Simulation summary

| Formula | Case | Functional | Remark | Result |
|---|---|---|---|---|
| Ge-N bond breaking by aqueous HCl etchant on surface-oxidized Ge nitride (surface cluster model GeF3-NHGe(OH)3) | explicit solvation by 3 extra waters, 1 molar etchant in preassociated form, associative channel | LC-ωPBE-D3(BJ)/SMD//B3LYP-D4 | this method missed its lab check; the change with temperature is unreliable; rough, as its top isn't a saddle | base-10 logarithm of the per-bond Eyring rate in s⁻¹ at 80 °C and a pre-associated etchant concentration of 1 mol L⁻¹ 5.1 |
| reaction in water in which H2O2, acting with the F⁻ anion, oxidizes the Ge–Si bond of Ge(SiH3)3-SiH3 (a molecular model of SiGe) | 1 mol dm⁻³ preassociated etchant, 3 further water molecules treated explicitly, oxidation in more than one elementary step | ωB97M-V/C-PCM//B3LYP-D4 | this method missed its lab check; the change with temperature is unreliable; ωB97M-V's barriers for Ge and SiGe are far above those from measured etch rates | base-10 logarithm of the per-bond Eyring rate in s⁻¹ at 80 °C and a pre-associated etchant concentration of 1 mol L⁻¹ -0.9 |
| aqueous-phase Si–Br bond breaking by F⁻ attack on a Si(SiH3)3–Br cluster representing silicon after halogen etching | associative pathway, 3 additional explicit waters, etchant concentration 1 mol/L | LC-ωPBE-D3(BJ)/SMD//B3LYP-D4 | this method missed its lab check; the change with temperature is unreliable; rough, as its top isn't a saddle | log10 of the Eyring rate constant per bond (s⁻¹) at 80 °C and 1 M etchant 5.6 |
| aqueous cleavage of the Si-H bond of Si(OSiH3)2(SiH3)-H (a cluster model of silicon's native oxide) by F⁻ with NH4⁺ | explicit solvation by 3 extra waters, 1 molar etchant in preassociated form, associative channel | ωB97M-V/C-PCM//B3LYP-D4 | this method missed its lab check; the change with temperature is unreliable | base-10 logarithm of the per-bond Eyring rate in s⁻¹ at 80 °C and a pre-associated etchant concentration of 1 mol L⁻¹ 1.6 |